Simulation summary

We ran r2SCAN+rVV10 on Si1 Te1 Th1 (I4/mmm, No. 139) and found that its net magnetic moment μ is 0.00 Bohr magnetons per atom. When Cd2 Li2 O3 (R-3m, No. 166) is calculated with HSE06, the calculated E<sub>g</sub> (direct) is 2.46 eV. When a (11-24)-oriented surface of B4 Hf1 V1 (P6/mmm, No. 191) is calculated with r2SCAN, the surface energy γ is 2.65 J m-2. We ran r2SCAN+rVV10 on C4 Mo1 Ta4 (I4/m, No. 87) and found that its V/N is 11.8 A^3/atom.